Q: What does r²SCAN give for VRuIrZn (space group F-43m, no. 216)?
A: The ΔHf is -0.46 eV per atom.

Task: estimate the r²SCAN result for CaGaTeO6 (space group P-31c, no. 163).
Answer: ΔHf -1.77 eV per atom

Task: estimate the r²SCAN result for NiCu2Zn (space group I-4m2, no. 119).
Answer: ΔHf -0.10 eV per atom

Q: What does r2SCAN+rVV10 give for Cs2MgZn2S4 (space group C2/m)?
A: The ΔHf is -1.31 eV per atom.

Q: What does r2SCAN+rVV10 give for In2NpBr8 (space group C2/m)?
A: The ΔHf is -1.17 eV per atom.

Q: What does r²SCAN give for LiTaIrGa (space group F-43m, no. 216)?
A: The ΔHf is -0.66 eV per atom.

Q: What does r2SCAN+rVV10 give for RbAmPo2 (space group R-3m, no. 166)?
A: The ΔHf is -1.18 eV per atom.

Q: What does r²SCAN give for Y5Pd4Au (space group P4/mmm)?
A: The ΔHf is -0.89 eV per atom.

Task: estimate the r²SCAN result for Y3Co3Ru (space group Cmcm, no. 63).
Answer: ΔHf -0.15 eV per atom

Q: What does r²SCAN give for Sr2RhPd4Sb3 (space group P-4m2, no. 115)?
A: The ΔHf is -0.68 eV per atom.

Task: estimate the r²SCAN result for Sc2V4Ga3N3 (space group C2/c, no. 15).
Answer: ΔHf -1.10 eV per atom

Q: What does r²SCAN give for Ni5SnAs (space group P4/mmm)?
A: The ΔHf is -0.19 eV per atom.

Q: What does r²SCAN give for Ce2UN4 (space group Pbam, no. 55)?
A: The ΔHf is -1.71 eV per atom.

Task: estimate the r²SCAN result for Ca5GaAl4Si5 (space group P-6m2).
Answer: ΔHf -0.46 eV per atom

Q: What does r2SCAN+rVV10 give for Pb6BiSb2I3 (space group C2/m, no. 12)?
A: The ΔHf is -0.31 eV per atom.

Q: What does r²SCAN give for ordered Mg1.5Zn4.5Pd (space group Immm, no. 71)?
A: The ΔHf is -0.21 eV per atom.

Task: estimate the r²SCAN result for ZrRh (space group Cmcm, no. 63).
Answer: ΔHf -0.85 eV per atom

Q: What does r²SCAN give for Mg8In (space group I4/mmm, no. 139)?
A: The ΔHf is -0.04 eV per atom.

Task: estimate the r²SCAN result for MgZnHfO4 (space group Imma, no. 74).
Answer: ΔHf -2.89 eV per atom

Q: What does r2SCAN+rVV10 give for Sm(NH2SO3)3·2H2O (space group P-1, no. 2)?
A: The ΔHf is -1.27 eV per atom.

Task: estimate the r²SCAN result for Mg4AlSn (space group P4/mmm).
Answer: ΔHf -0.05 eV per atom

Task: estimate the r²SCAN result for Zr3RhGa5 (space group P-62m).
Answer: ΔHf -0.74 eV per atom

Task: estimate the r²SCAN result for Zn11GaSn (space group C2/m, no. 12).
Answer: ΔHf 0.10 eV per atom

Q: What does r2SCAN+rVV10 give for C8H4Br2O2 (space group C2/c)?
A: The ΔHf is -0.05 eV per atom.